Calculated properties

Sc2RuNi in P4/mmm by BEEF-vdW (remark: doubtful) => density of states within about 0.2 eV of the Fermi level 0.437 states/eV per atom, mean Fermi velocity 3.724 10⁵ m/s
NiCo₂Pd in P4mm by AM05+SOC => density of states within about 0.2 eV of the Fermi level 1.067 states/eV per atom, largest spin moment on one atom 1.739 μB, largest orbital moment on one atom, in size 0.079 μB
Au₂Ga₂P₂SbAs in P2 by DFT-PBEsol => density of states within about 0.2 eV of the Fermi level 0.321 states/eV per atom, shear modulus (Hill average) 22.06 GPa, Young's modulus (Hill average) 59.97 GPa, Poisson's ratio (Hill average) 0.359, longitudinal speed of sound in a polycrystal 3.704 km/s, transverse speed of sound in a polycrystal 1.737 km/s
LaSc₃S₄ in Pm3̄m, +0.75% biaxial strain in the (001) plane by MS2 => density of states within about 0.2 eV of the Fermi level 0.577 states/eV per atom
Nb₂Ga in P6̄2m, on the lattice of Nb2Si by WC => density of states within about 0.2 eV of the Fermi level 0.647 states/eV per atom
Hf₂Ti₂CN₃ in P3̄m1, on the lattice of Hf2Zr2CN3 by DFT-r2SCAN => density of states within about 0.2 eV of the Fermi level 0.333 states/eV per atom
Nb₆AlSn in Pm3̄ by DFT (LDA) => density of states within about 0.2 eV of the Fermi level 1.381 states/eV per atom
Ti₂HfMoC₄ in P2/m, on the lattice of Ti2WMoC4 by r²SCAN-L => density of states within about 0.2 eV of the Fermi level 0.355 states/eV per atom
In5N2PAs2 in R3m, +1.6% biaxial strain in the (0001) plane by r²SCAN+SOC => density of states within about 0.2 eV of the Fermi level 0.074 states/eV per atom
PdNiCuAl in I4̄m2 by TPSS => density of states within about 0.2 eV of the Fermi level 0.279 states/eV per atom, mean Fermi velocity 8.228 10⁵ m/s
TaHfMoS6 in P3m1 by DFT (LDA) => density of states within about 0.2 eV of the Fermi level 0.387 states/eV per atom
NbAg₃ in P4/nmm by r²SCAN-L => density of states within about 0.2 eV of the Fermi level 0.577 states/eV per atom